hybrid DFT (HSE06) run on GaIrGe₂ [Cmcm, #63] finished: density of states within about 0.2 eV of the Fermi level = 0.162 states/eV per atom
DFT (LDA) run on Ti3Ge [Cmcm], (110) surface, 10.0 Å film finished: surface energy = 2.4 J/m2
r²SCAN+D3(BJ) run on ordered In₀.₅Al₀.₅Sb [Cm, #8], (0 1 0)-oriented surface, 11.2 Å film finished: work function = 4.4 eV
DFT (r2SCAN) run on In₃Pd₂ [P4/mbm, #127] finished: theoretical band gap = 0.0 eV
hybrid DFT (HSE06) run on In3P2As [Cc], (010) surface, 12.6 Å film finished: theoretical band gap = 1.6 eV
hybrid DFT (HSE06) run on CdK₂O₂ [Pbcn, #60], point defect Sr_{K}, 1 in 16 finished: theoretical widest gap near the Fermi level = 2.414 eV, theoretical gap between filled and empty levels = 0.000 eV
optB88-vdW run on ZrI₂Cl [Ama2, #40] finished: density of states within about 0.4 eV of the Fermi level = 0.621 states/eV per atom
mBEEF run on ScRhPtSn [I-4m2], (100) surface, 6.3 Å film (remark: doubtful: it includes the strain energy of another functional's geometry) finished: surface energy = 1.5 J/m2
rigid-ion Morse (force field) run on SnTi₂Ca₂O₈ [C2/m, #12], (1 1 0)-oriented surface, 10.5 Å film finished: surface energy = 1.2 J/m2
DFT (r2SCAN) run on LaCoSb2 [P4/nmm], (100) surface, 6.5 Å film finished: magnetic moment = 0.5 μB/atom
DFT (LDA) run on MoW₃Ta₃ [Cm, #8], point defect Bi_{W} (site 1 of 3), 1 in 12 (remark: doubtful: it includes the strain energy of another functional's geometry) finished: substitution energy = 3.4 eV
hybrid DFT (HSE06) run on BaAg3In, (100) film, about 8 Å thick, with Zn for the outermost Ag finished: density of states within about 0.2 eV of the Fermi level = 0.541 states/eV per atom
DD-PBE0 run on CaSb₂O₄ [C2/m, #12] finished: theoretical widest gap near the Fermi level = 4.218 eV, theoretical gap between filled and empty levels = 4.218 eV
DFT (LDA) run on BiY₆Se₅ [C2/m, #12], (0 1 0)-oriented surface, 18.4 Å film (remark: doubtful: it includes the strain energy of another functional's geometry) finished: surface energy = 1.1 J/m2
DFT (r2SCAN) run on TiN, point defect Ga_{Ti}, 1 in 16 finished: density of states within about 0.4 eV of the Fermi level = 0.375 states/eV per atom
DFT (PBEsol) run on SnCuAgTe₃ [P2₁/m, #11], (0 1 0)-oriented surface, 6.4 Å film (remark: doubtful: the gap is so narrow that the bands may be crossed or inverted) finished: theoretical smallest direct gap = 0.114 eV
DFT (PBEsol) run on BiSc₃SeS₅ [P2₁/m, #11] finished: formation energy = -1.5 eV/atom
SevenNet-l3i5 (machine-learned potential) run on BiTiSe₂ [P6̄m2, #187], (112̄0)-oriented surface, 7.0 Å film finished: surface energy = 0.6 J/m2
DFT (PBEsol) run on InSc₄Y₂N₇ [Imm2, #44], neutral point defect v_{Sc} (site 2 of 4), 28-atom cell (remark: doubtful) finished: net spin moment of the cell = 0.301 μB, largest spin moment on one atom = 0.120 μB
hybrid DFT (HSE06) run on CoZr₂Si [Pmc2₁, #26], (0 1 0)-oriented surface, 15.9 Å film (remark: doubtful: it includes the strain energy of another functional's geometry) finished: surface energy = 2.1 J/m2
DFT (r2SCAN) run on Ag₆La₂Ca [P6/mmm, #191] finished: formation energy = -0.3 eV/atom
DFT (PBEsol) run on AgBaSi, slab model of the (112̄0) surface, about 11 Å thick (on the ordered crystal's own axes), with Cu for the outermost Ag finished: density of states within about 0.2 eV of the Fermi level = 0.801 states/eV per atom
hybrid DFT (HSE06) run on Zn₃Pd [Pm3̄m, #221], (1 1 1)-oriented surface, 6.6 Å film (remark: doubtful) finished: work function = 4.6 eV
optB88-vdW run on NbMo₂TiTe₇Se [Pm, #6] (remark: doubtful: it includes the strain energy of another functional's geometry) finished: formation energy = -0.4 eV/atom